Calculated properties

When interstitial N in the subsurface of Sc-terminated ScSi(010) (axes c < a < b, the most weakly bound atom of an adsorbed layer of 10.3 N atoms/nm² (6 per cell), with the others left on the surface, most stable site 2.15 to 4.3 Å deep) is calculated with rev-vdW-DF2 (remark: a host atom moved far off its site), the h_N above the clean-surface top atomic plane is -2.87 Å, the distance from the nitrogen atom to its nearest silicon neighbor is 1.77 Å, the distance from the nitrogen atom to its nearest scandium neighbor is 2.02 Å, the distance from N to its nearest N neighbor in the adlayer is 4.30 Å and the Bader charge of the nitrogen atom is -2.03 e. We ran rev-vdW-DF2 on atomic N on the Mo/Si-terminated tetragonal MoSi2(110) surface (the most weakly bound atom of an adsorbed layer of 9.3 N atoms/nm² (5 per cell), with the others left on the surface, most stable site) (remark: the layer reconstructs the surface, and other reconstructions may be lower; metastable, as a structure with another adatom moved lies lower) and found that its h_N above the clean-surface top atomic plane is 0.66 Å, its distance from the nitrogen atom to its nearest silicon neighbor is 1.67 Å, its distance from the nitrogen atom to its nearest molybdenum neighbor is 2.24 Å, its distance from N to its nearest N neighbor in the adlayer is 2.52 Å and its Bader charge of the nitrogen atom is -1.87 e. When interstitial N in the subsurface of Si-terminated NbSi2(10-12) (most stable subsurface site within 2.15 Å of the surface, 1.0 N per nm²) is calculated with rev-vdW-DF2, the h_N above the clean-surface top atomic plane is -1.36 Å, the distance from the nitrogen atom to its nearest silicon neighbor is 1.74 Å, the distance from the nitrogen atom to its nearest niobium neighbor is 2.18 Å and the Bader charge of the nitrogen atom is -2.06 e.